| formula | space group | case | method | result |
|---|---|---|---|---|
| Co2Ni | Cm | +2% uniaxial strain along [001] | DFT (PBEsol) | DOS near EF (about ±0.2 eV) 0.952 states/eV per atom; near-EF spin polarization -68.60 %; maximum local spin moment 1.630 μ_B; elastic strain energy 3.341 meV/atom; σ_uniaxial (tensile > 0) 5.295 GPa |
| PtCu | I41/amd | - | DFT (PBE) | DOS near EF (about ±0.2 eV) 0.802 states/eV per atom; ⟨vF⟩ 2.832 10⁵ m/s; direction-averaged Drude plasma frequency 4.273 eV; intraband plasma energy for polarisation parallel to the basal plane 4.200 eV; c-axis Drude plasma frequency 4.416 eV; direction-averaged resistivity scaling figure of merit (ρ0λ) 13.02 10⁻¹⁶ Ω m² |
| TaTiO4 | Cmmm | +1.5% biaxial strain in the (100) plane, other dimensions held | DFT (PBE) | DOS near EF (about ±0.2 eV) 0.538 states/eV per atom; near-EF spin polarization 64.10 %; maximum local spin moment 0.560 μ_B; elastic strain energy 7.296 meV/atom; avg. in-plane stress (+ = tension) 6.848 GPa |
| TaZrSi2 | Pmc21 | - | DFT (PBE) | DOS near EF (about ±0.2 eV) 0.432 states/eV per atom |
| ordered Ta0.75Nb0.25C | Cmmm | - | DFT (PBEsol) | DOS near EF (about ±0.2 eV) 0.329 states/eV per atom |
| ZrMoN2 | P4/mmm | - | RPBE | DOS near EF (about ±0.2 eV) 0.636 states/eV per atom; ⟨vF⟩ 4.977 10⁵ m/s |
| cubic NbC | - | - | DFT (PBEsol) | DOS near EF (about ±0.2 eV) 0.361 states/eV per atom; ⟨vF⟩ 8.190 10⁵ m/s |
| BaCaCu2Si2 | Pmm2 | - | RPBE | DOS near EF (about ±0.2 eV) 0.631 states/eV per atom |
| CoPbH3 | Cmcm | at 4 GPa | r2SCAN meta-GGA | DOS near EF (about ±0.2 eV) 0.401 states/eV per atom |
| CoPtNi2 | C2/m | - | r2SCAN meta-GGA | DOS near EF (about ±0.2 eV) 1.011 states/eV per atom; ⟨vF⟩ 3.071 10⁵ m/s; near-EF spin polarization -70.33 %; maximum local spin moment 2.045 μ_B |
| Nb2Pt2S4Te3Se | - | two-dimensional crystal | DFT (PBE) | DOS near EF (about ±0.2 eV) 0.571 states/eV per atom |
| TiSnS3Se | - | two-dimensional crystal, +2% biaxial strain in its plane | DFT-LDA | DOS near EF (about ±0.2 eV) 0.198 states/eV per atom; elastic strain energy 6.628 meV/atom; mean in-plane 2D stress (positive = tensile) 1.574 N/m |